Simulation summary

According to r²SCAN, ordered Zr0.75Ti0.25O2 (#121) has an elongation of the equilibrium shape of 1, a flatness of the equilibrium shape of 1.14, a share of the equilibrium shape on its main form of face of 48 %, a mean surface energy of the equilibrium shape of 1.39 J/m², a formation energy of a 5 nm particle of -3.494 eV per atom and a sphericity of the equilibrium shape of 0.94.
According to r²SCAN, BaCa3Os6Si6 (P4mm) has a formation energy of -0.54 eV per atom.
According to r2SCAN+rVV10, LiCuSiS3 (Cc) has a density of 2.98 g/cm³, an energy above competing phases of 4 meV/atom and a cohesive energy of 4.18 eV/atom.
According to PBEsol, Sr2Zr3N5 (#11) has a bulk modulus of 158 GPa.
At the DD-r2SCANH with spin-orbit coupling level, AgCu2PS4 (#31) shows a computed band gap of 2.46 eV.
At the HSE06 level, alamosite (lead metasilicate) shows a computed band gap of 4.30 eV.
At the HSE06 level, cubic silver oxide (#224) shows a computed band gap of 1.14 eV. In experiments on it, the band gap is 1.4 eV (direct, approximate).
At the r²SCAN level, Ni3VW2O12 (#13) shows a computed band gap of 0.00 eV.
At the r2SCAN+rVV10 level, CsNb3GeAs4 (#191) (no spin) shows a formation energy of -0.47 eV per atom.
According to QSGW with the vertex, CsInF3 (#225) has a band gap by QSGW with the vertex of 6.26 eV and a least direct gap by QSGW with the vertex of 6.58 eV.
At the HSE06 level, NaBaBe3As3 (#129) shows a computed band gap of 0.68 eV.
At the r2SCAN+rVV10 level, BeAl2SiO6 (#62) shows a volume of 8.0 Å³ per atom.
At the r2SCAN, against HSE06's band edges level, a P-on-S substitution (P_S) in Li5Ba6Cu5MgGe4Si2S24 (#1) shows a defect's donor level, below the conduction-band bottom of 2.44 eV, a defect's deepest level, from the nearer band edge of 1.29 eV, a defect's acceptor level, above the valence-band top of 1.29 eV and a defect's classical barrier to capture of 0.98 eV.
At the r²SCAN level, He in an interstitial position (He_i) in half-Heusler ZrIrAs (remark: in a cell of 12 atoms) shows a binding energy of one added He atom of -0.97 eV and a volume that one added He atom takes up of 2.4 Å³.
At the r²SCAN level, the (100) surface of TiGeO4 (Cmmm) shows an ionization potential of 7.82 eV.
At the r²SCAN level, Cr17FeSi36 (#123) shows a volume of 11.6 Å³ per atom.
At the r²SCAN level, gadolinium stannate (Gd2Sn2O7) (#227) shows a volume of 13.1 Å³ per atom.
At the r²SCAN level, the LiTaN2 (0001) surface (#166) shows a surface energy of 0.87 J/m².
According to r²SCAN, ordered Zr0.5Ti0.5In (#139) has a shear modulus of 56 GPa and a Young's modulus of 140 GPa.
At the r²SCAN level, CoNi4Cu11 (R3m) (remark: the magnetic order is undecided) shows a largest atomic moment of 2.00 μB, a magnetisation of 0.22 T, a size of the spin polarisation at Fermi level of 38 % and a lead of parallel spins over the best other order of 1 meV per magnetic atom.
According to HSE06, yttrium fluorosulfide (YSF) (#198) has a computed least direct gap of 5.34 eV.
At the r²SCAN level, NiAuGa4 (P4/mmm) shows a shear modulus of 37 GPa and a Young's modulus of 99 GPa.
According to r2SCAN+DMFT at 600 K with a fixed double counting, CsTi3O6 (#12) (double counting: fixed, kelvin: 600) has a magnetic ions' share of the states at the poorer edge of the gap by DMFT, taken as 0 if there is no gap or a wide band sets it of 0.00 %.
At the r2SCAN+rVV10 level, 4H-silicon carbide shows a shear modulus of 202 GPa and a Young's modulus of 469 GPa. Experiment gives it a Young's modulus of 440 GPa (4-layer polytype, ceramic, mixed 4H/6H, powder with 0.22 wt% O, 3.19 g/cm3). Experiment gives SiC (phase not stated) a shear modulus of 181 GPa (ceramic, 99.99% pure).